First-principles data

tetragonal BaSc2As2 (I4/mmm); r²SCAN+rVV10; density of states at the Fermi level 0.38 per eV per atom
monoclinic Ca2Au2InGa3 (Cm); r²SCAN; density of states at the Fermi level 0.27 per eV per atom
Ti2Pd9In (P4/mmm); r²SCAN; density of states at the Fermi level 0.30 per eV per atom
orthorhombic BaCa2Si6 (Immm); r²SCAN; density of states at the Fermi level 0.15 per eV per atom
orthorhombic Pd3InBi2 (Cmcm); r²SCAN; density of states at the Fermi level 0.46 per eV per atom
LaScPd2Zn2 (P-3m1); r²SCAN; density of states at the Fermi level 0.77 per eV per atom
YCu3 (Pmmn); r²SCAN; density of states at the Fermi level 0.61 per eV per atom
Hf3Ag4 (I4/mmm); r²SCAN; density of states at the Fermi level 0.32 per eV per atom
monoclinic Sc6As3P2S (C2/m); r²SCAN; density of states at the Fermi level 0.17 per eV per atom
monoclinic ScTi5Ga6 (C2/m); r²SCAN; density of states at the Fermi level 0.59 per eV per atom
rhombohedral Sr2Pd6SnP (R-3m); r²SCAN; density of states at the Fermi level 0.46 per eV per atom
La3SnSb2 (Immm); r²SCAN+rVV10; density of states at the Fermi level 0.57 per eV per atom
monoclinic TaFe6Al5 (P2/m); r²SCAN; density of states at the Fermi level 0.51 per eV per atom
monoclinic CaLaAu2 (P2_1/m); r²SCAN; density of states at the Fermi level 0.71 per eV per atom
EuGe2-type CaSi2; r²SCAN; density of states at the Fermi level 0.16 per eV per atom
tetragonal Ba2SrCaAu (P4/mmm); r²SCAN; density of states at the Fermi level 0.72 per eV per atom
tetragonal In11S16 (P-4m2); r²SCAN; density of states at the Fermi level 0.14 per eV per atom
monoclinic Pd4Pt2Au (C2/m); r²SCAN; density of states at the Fermi level 1.45 per eV per atom
tetragonal Zr3Ag2 (I4/mmm); r²SCAN; density of states at the Fermi level 0.88 per eV per atom
tetragonal CoMnN2 (I-42d); r²SCAN; density of states at the Fermi level 0.27 per eV per atom
RuRh2Zn (P4/mmm); r²SCAN; density of states at the Fermi level 0.57 per eV per atom
hexagonal Hf6PdSb2 (P-62m); r²SCAN; density of states at the Fermi level 0.51 per eV per atom
Y6Fe2Zn (Immm); r²SCAN; density of states at the Fermi level 0.84 per eV per atom
orthorhombic Nb3Mo2Fe (Cmmm); r²SCAN; density of states at the Fermi level 0.62 per eV per atom